compound; case; method; remark; F–Zn bond length to the surface [Å]; F–Ga bond length to the surface [Å]; height h above the top non-H atom of the adsorbate-free slab [Å]
amorphous InGaZnO4 surface at a coverage of 6.9 OH per nm²; F atom (bonded to Zn and Ga of the surface) of reacted NF3 (split into FNO (with O from the slab, with no bond to the surface), F (on Ga and Zn) and F (on Ga)), surface coverage 0.86 nm⁻²; r2SCAN+rVV10; "one small patch, and a learned potential made the glass; the surface is metastable, as it has a lower form; other products may be lower"; 1.91; 1.97; -0.6